DFT results

r2SCAN meta-GGA run on Mg2PtSi2 (magnesium platinum silicide) (C2/m) finished: Fermi-level density of states = 0.25 per eV per atom
r2SCAN meta-GGA run on YTiGe3 (yttrium titanium germanide) (P63/mmc) finished: Fermi-level density of states = 0.24 per eV per atom
r2SCAN meta-GGA run on Ti-V-Mo compound Ti2VMo (Fm-3m) finished: Fermi-level density of states = 0.96 per eV per atom
r2SCAN meta-GGA run on Sc-Ir-Ga-Al compound Sc2Ir4GaAl (P4/mmm) finished: Fermi-level density of states = 0.071 per eV per atom